{"compound": "RhAl", "space_group": "Pm-3m", "system": "C migration by the interstitial mechanism, at the highest saddle for diffusion in three dimensions, C next to 4 Al and 2 Rh", "method": "r²SCAN", "vibrational quantum of C for the lower of two modes orthogonal to the reaction coordinate (rigid host) [meV]": 67, "higher C vibrational frequency ħω normal to the jump path in a rigid host lattice [meV]": 100}
{"compound": "RuSi", "space_group": "Pm-3m", "system": "C trapped at a vacancy of Si, C next to 1 Si and 4 Ru", "method": "r²SCAN", "lowest of the three local vibrational mode energies of C (host atoms fixed) [meV]": 77, "second-lowest of the three local vibrational mode energies of C (host atoms fixed) [meV]": 77, "energy of the highest of the three local vibrational modes of C in a frozen host lattice [meV]": 77}
{"compound": "PtAl2", "space_group": "Fm-3m", "system": "carbon trapped by the platinum vacancy, C in 8-fold Al coordination", "method": "r²SCAN", "lowest of the three local vibrational mode energies of C (host atoms fixed) [meV]": 24, "second-lowest of the three local vibrational mode energies of C (host atoms fixed) [meV]": 24, "energy of the highest of the three local vibrational modes of C in a frozen host lattice [meV]": 24}
{"compound": "Ti2N", "space_group": "P42/mnm", "system": "C migration by the interstitial mechanism, at rest C takes a site of N and pushes that atom out, at the highest saddle for diffusion in three dimensions, C next to 3 Ti, host N displaced off the lattice sites", "method": "r²SCAN", "vibrational quantum of C for the lower of two modes orthogonal to the reaction coordinate (rigid host) [meV]": 78, "higher C vibrational frequency ħω normal to the jump path in a rigid host lattice [meV]": 84}
{"compound": "Ta", "space_group": "Im-3m", "system": "C trapped at a vacancy, C next to 6 Ta", "method": "r²SCAN", "lowest of the three local vibrational mode energies of C (host atoms fixed) [meV]": 70, "second-lowest of the three local vibrational mode energies of C (host atoms fixed) [meV]": 71, "energy of the highest of the three local vibrational modes of C in a frozen host lattice [meV]": 94}
{"compound": "Rh", "space_group": "Fm-3m", "system": "C trapped at a vacancy, C next to 5 Rh", "method": "r²SCAN", "lowest of the three local vibrational mode energies of C (host atoms fixed) [meV]": 51, "second-lowest of the three local vibrational mode energies of C (host atoms fixed) [meV]": 78, "energy of the highest of the three local vibrational modes of C in a frozen host lattice [meV]": 78}
{"compound": "Ni2Si", "space_group": "Pnma", "system": "interstitial C, most stable site, C next to 2 Si and 4 Ni", "method": "r²SCAN", "lowest of the three local vibrational mode energies of C (host atoms fixed) [meV]": 65, "second-lowest of the three local vibrational mode energies of C (host atoms fixed) [meV]": 80, "energy of the highest of the three local vibrational modes of C in a frozen host lattice [meV]": 105}
{"compound": "CoSi", "space_group": "P213", "system": "C trapped at a vacancy of Si, C next to 7 Co", "method": "r²SCAN", "lowest of the three local vibrational mode energies of C (host atoms fixed) [meV]": 38, "second-lowest of the three local vibrational mode energies of C (host atoms fixed) [meV]": 38, "energy of the highest of the three local vibrational modes of C in a frozen host lattice [meV]": 55}
{"compound": "TaN", "space_group": "P-6m2", "system": "interstitial C, most stable site, C takes a site of N and pushes that atom out, C next to 1 N, host N displaced off the lattice sites", "method": "r²SCAN", "lowest of the three local vibrational mode energies of C (host atoms fixed) [meV]": 83, "second-lowest of the three local vibrational mode energies of C (host atoms fixed) [meV]": 83, "energy of the highest of the three local vibrational modes of C in a frozen host lattice [meV]": 160}
{"compound": "Cu", "space_group": "Fm-3m", "system": "vacancy-trapped carbon, C in 5-fold Cu coordination", "method": "r²SCAN", "lowest of the three local vibrational mode energies of C (host atoms fixed) [meV]": 28, "second-lowest of the three local vibrational mode energies of C (host atoms fixed) [meV]": 75, "energy of the highest of the three local vibrational modes of C in a frozen host lattice [meV]": 75}
{"compound": "Al3Sc", "space_group": "Pm-3m", "system": "C_i diffusion, rate-limiting transition state for 3D diffusion, C with 3 Al and 2 Sc neighbors", "method": "r²SCAN", "vibrational quantum of C for the lower of two modes orthogonal to the reaction coordinate (rigid host) [meV]": 52, "higher C vibrational frequency ħω normal to the jump path in a rigid host lattice [meV]": 102}
{"compound": "AuAl2", "space_group": "Fm-3m", "system": "interstitial C, most stable site, C next to 4 Al and 1 Au", "method": "r²SCAN", "lowest of the three local vibrational mode energies of C (host atoms fixed) [meV]": 64, "second-lowest of the three local vibrational mode energies of C (host atoms fixed) [meV]": 67, "energy of the highest of the three local vibrational modes of C in a frozen host lattice [meV]": 67}
{"compound": "Mo", "space_group": "Im-3m", "system": "C migration by the interstitial mechanism, at the highest saddle for diffusion in three dimensions, C next to 4 Mo", "method": "r²SCAN", "vibrational quantum of C for the lower of two modes orthogonal to the reaction coordinate (rigid host) [meV]": 81, "higher C vibrational frequency ħω normal to the jump path in a rigid host lattice [meV]": 81}